Computed values

Task: estimate the MACE-MPA-0 (machine-learned potential) result for Cd4SSeTe2 [C2/m, No. 12] (remark: without LO-TO splitting).
Answer: top zone-centre optical mode 160 cm^-1

Task: estimate the vdW-DF-cx result for WSnTe4 [P-6m2].
Answer: average DOS within approximately ±0.2 eV of the Fermi level 0.425 states/eV per atom

Q: What does SevenNet-l3i5 (machine-learned potential) give for Hg8S7Se [P3m1, No. 156]?
A: The heat of formation is -0.14 eV atom⁻¹.

Q: What does PBEsol give for BaSrTi2O6 [Amm2, No. 38]?
A: The heat of formation is -3.27 eV atom⁻¹.